DFT results

| formula | symmetry | case | theory | remark | result |
|---|---|---|---|---|---|
| tantalum monoarsenide (TaAs) | I4₁md | freestanding [110]-oriented nanowire, 1.28 nm in diameter,, 36 atoms per unit cell, composition Ta₁₈As₁₈ | RPBE on rescaled r2SCAN geometries | not checked against measurements; partly reconstructed from the ideal cut | excess energy over the bulk crystal (0 K) 0.431 eV/atom; excess energy per nominal surface area (0 K) 1.25 J/m² |
| the Σ97 (978)[11-2] symmetric tilt grain boundary in bcc W | - | - | r²SCAN | - | radius of the largest interstitial hole, to the nearest nucleus 2.22 Å |
| gallium(III) nitride (GaN) | - | Li–Ge defect pair (LiGa–GeGa), charge -1, Cs symmetry, local vibrational mode: the 2nd highest of 8, mostly of atoms other than the defect's Li | HSE06 at r2SCAN's lattice | may lie within the host's longitudinal optical band | harmonic wavenumber 762 cm-1 |
| amorphous In-Ga-Zn-O (In:Ga:Zn = 2:2:1) | - | O atom (bonded to 2 In, 1 Ga and 1 Zn at 1.94 to 2.34 Å), non-defective cell, melt-quench realization 1 | r²SCAN | such values missed their lab check; a learned potential made the glass; the sign means little, as η is near 1 | quadrupole coupling C_Q of ¹⁷O -3.54 MHz; field-gradient asymmetry η 1 |
| gaseous RhH(CO) | - | name: carbonylhydridorhodium | B2GP-PLYP-D3(BJ)//ωB97X-D3(BJ) | not checked against measurements; an electronic state is unsure | vertical electron affinity 0.55 eV |
| aluminium (Al) | Fm-3m | densely packed step exposing a triangular microfacet (step B) on the (111) facet, obtained from the unreconstructed stepped (331) surface with single-layer steps and 5.7 Å terraces | LDA on rescaled PBEsol geometries | rough, as it depends on the slab's thickness; such dipoles came out smaller than the few measured ones | step dipole moment per period (positive if it lowers the work function) 0.016 D |
| the gas-phase ion-pair formation e⁻ + GeHFCl → GeFCl⁺ + H⁻ + e⁻ | - | - | CCSD(T)//ωB97X-D3(BJ) | not checked against measurements | thermochemical threshold energy at 0 K 11.20 eV |
| an extra Co atom in hydrogenated amorphous silicon nitride (SiN:H) with 20% H | - | charge +1, mean over cells | HSE06 on r2SCAN geometries | not checked against measurements; the glass is a bond-switching model | barrier to migrate 10 Å from its lowest site 1.45 eV |
| shorted capacitor of wurtzite Al0.67Sc0.33N (0001) on Ti-ended TiN(111) and under Al(111) | - | 8 cation planes thick, ordered alloy with zigzag chains of the rarer cation, rock-salt TiN and fcc Al strained to fit the film, abrupt single-domain model, polarized away from the top interface | r2SCAN+rVV10 | not checked against measurements | mean out-of-plane polar cation-anion offset in the bulk 0.50 Å |
| unsupported monoclinic θ-Al₂O₃(001) film (C2/m, 6 cation layers) | - | 1 H₂O adsorbed per side per 34 Å², (2×1) surface unit cell, indices of the 11.8 × 2.9 × 5.6 Å bulk cell | one-shot HSE06 on r2SCAN+rVV10 orbitals and geometries | not checked against measurements; sensitive to the arrangement of H; the k-mesh can miss a band edge | electron affinity (from the bulk band edge, mean of both faces) 1.27 eV |
| β-gallia | C2/m | Hg substituting for Ga (HgGa), at the Ga site with 6 O neighbors (average distance 2.00 Å), spin moment 2 μB in the +1 charge state and 1 μB in the 0 charge state | DD-r2SCAN | such values missed their lab check | relaxation energy (charge +1, from the geometry of charge 0) 0.86 eV; Huang Rhys factor (charge +1, from the geometry of charge 0) 20; effective phonon energy (charge +1, along the +1/0 configuration coordinate) 35 meV; relaxation energy (charge 0, from the geometry of charge +1) 0.90 eV; Huang Rhys factor (charge 0, from the geometry of charge +1) 21; effective phonon energy (charge 0, along the +1/0 configuration coordinate) 35 meV |
| reaction Ru(cymene)(tmm)* + O* → Ru(cymene)* + CH2C(CH2)CH2O* on Ru(0001) precovered with 7.5 O per nm² | - | 1.59 nm² cell, cymene: p-cymene, tmm: trimethylenemethane | harmonic transition-state theory on r2SCAN+rVV10//rev-vdW-DF2 | the same calculation in rev-vdW-DF2 missed its lab check on clean surfaces' barriers; only an estimate, as no saddle converged; may be too fast, as any rise to the separated fragments isn't counted | log10 of the forward rate constant in s⁻¹ (200 °C, per site at unit coverages) 5.3; log10 of the forward rate constant in s⁻¹ (300 °C, per site at unit coverages) 6.6; log10 of the forward rate constant in s⁻¹ (400 °C, per site at unit coverages) 7.5 |